Simulation summary

1. trigonal SiH in P-3m1, trigonal, absolute temperature 300 K: r²SCAN+rVV10 lattice contribution to the thermal conductivity with 100 nm grains 8.8 W m⁻¹ K⁻¹, heat-capacity-weighted anharmonic linewidth-to-frequency ratio in percent 0.96
2. monoclinic Sr6Pd3Pt in P2_1/m, monoclinic: r2SCAN platinum electric field gradient (Vzz) -16.4 ×10²¹ V/m², ηQ(Pt) 0.33
3. trigonal CaMg2(PO4)2 in P-3, trigonal, absolute temperature 300 K: r2SCAN lattice heat conductivity 3.4 W m⁻¹ K⁻¹, lattice thermal conductivity without isotope scattering 3.4 W m⁻¹ K⁻¹, lattice contribution to the thermal conductivity with 100 nm grains 2.8 W m⁻¹ K⁻¹, phononic thermal diffusivity 1.7 mm²/s, heat-capacity-weighted anharmonic linewidth-to-frequency ratio in percent 2.3
4. monoclinic Rb6Cl5 in C2/m, monoclinic: r²SCAN+rVV10 closest Rb–Cl contact distance 3.27 Å
5. LiTcO4·3H2O in P63mc, holes: HSE06+SOC (remark: The holes are so heavy that they may hop rather than move in bands, which the calculation assumes) Seebeck coefficient S at T = 300 K and doping concentration 1e+18 cm⁻³ 852 uV/K, Seebeck coefficient S at T = 300 K and doping concentration 1e+19 cm⁻³ 654 uV/K, Seebeck coefficient S at T = 300 K and doping concentration 1e+20 cm⁻³ 455 uV/K, Seebeck coefficient S at T = 300 K and doping concentration 1e+21 cm⁻³ 252 uV/K
6. monoclinic Mg2HfO4 in C2/m, monoclinic, Nb_Hf, under the most favorable growth conditions for the defect: r²SCAN with HSE06 band edges ΔEf(q = +1) with the Fermi energy at the VBM -3.29 eV, ΔEf(q = 0) with the Fermi energy at the VBM 0.45 eV, ΔEf(q = -1) with the Fermi energy at the VBM 5.50 eV
7. monoclinic Sc2WMn3 in C2/m, monoclinic: r²SCAN+SOC orbital moment μL of Sc with magnetisation parallel to [301] -0.011 Bohr magnetons, orbital moment μL of W with magnetisation parallel to [301] 0.024 Bohr magnetons, μ_orb of Sc (spins ∥ b) 0.004 Bohr magnetons, μ_orb of W (spins ∥ b) 0.028 Bohr magnetons
8. orthorhombic Sr3Au2Zn9 in Immm, orthorhombic, Mössbauer signal from 197Au nuclei: r2SCAN Mössbauer quadrupole splitting of gold 2.94 mm/s, gold electric field gradient (Vzz) 26.5 ×10²¹ V/m², ηQ(Au) 0.53
9. tetragonal TaNi2 in I4/mmm, tetragonal, neutral V_Ta, Ta-rich limit: r2SCAN defect formation energy (no ionic relaxation) 4.40 eV
10. tetragonal Li4Ir2GaSi in P-4m2, tetragonal: r2SCAN iridium electric field gradient (Vzz) 3.97 ×10²¹ V/m², ηQ(Ir) 0.96, magnitude of the Ir quadrupole coupling constant 78.2 MHz, highest ν_NQR(Ir) 44.8 MHz
11. Rh5AuGa4 in P4/mmm, 197Au Mössbauer spectrum: r2SCAN Mössbauer quadrupole splitting of gold 0.55 mm/s, gold electric field gradient (Vzz) 5.16 ×10²¹ V/m², ηQ(Au) 0.00
12. tetragonal Ca5Au2Bi in I4/mcm, tetragonal: r2SCAN gold electric field gradient (Vzz) -10.4 ×10²¹ V/m², ηQ(Au) 0.13, magnitude of the Au quadrupole coupling constant 137 MHz, highest ν_NQR(Au) 68.8 MHz, bismuth electric field gradient (Vzz) 0.84 ×10²¹ V/m²